DFT results

compound	symmetry	theory	in-plane strain for the best simple epitaxial match to the silicon (111) substrate [%]
ScFe6Ga6	Immm, orthorhombic	r2SCAN meta-GGA	21.1